DFT results

formula & symmetry & case & method & remark & result \\
\hline
2H-WS$_{2}$ & P6$_{3}$/mmc & B-on-S substitution ($\mathrm{B_{S}}$) & r2SCAN+rVV10 & - & Bader charge of the B atom in charge state 0 -0.41 e; Bader charge of the B atom in charge state -1 -0.44 e \\
PCl$_{3}$ on the bare RuAl(110) surface & - & coverage 1.00 per nm², reacted: split into P (on Al and Ru) and 3 × Cl (on Al and Ru), 3 P-Cl bonds opened & rev-vdW-DF2 & the same calculation in r2SCAN+rVV10 missed its lab check; other products may be lower & adsorption energy of the reacted state relative to the gas-phase molecule (negative if exothermic) -5.79 eV \\
V_O with added H near the a-Al$_{2}$O$_{3}$/a-In$_{3}$GaZn$_{2}$O$_{8}$ interface & - & a-Al$_{2}$O$_{3}$ side of interface 2, d = 0.4 Å & HISS & one site in one model; a nearby site is lower; a lower state of another sort isn't counted; includes a wider rearrangement of the stack; a lower structure may be missing; the passivant doesn't stay bonded at the defect; its depth differs with its charge; not checked against measurements & ΔE of the passivation reaction with H$_{2}$ molecules as reference, E$_{F}$ = midgap of a-In$_{3}$GaZn$_{2}$O$_{8}$ (ΔE < 0 exothermic) -1.17 eV \\
bare Co(0001) surface & - & butylphosphonic acid adsorbed, 1.47 nm² surface unit cell, gas-phase pressure of 10 Pa & transition-state theory on optB88-vdW//r2SCAN+rVV10 & not checked against measurements & base-10 logarithm of the equilibrium fractional coverage of the intact adsorbate at 250 °C, without reactions -2.2 \\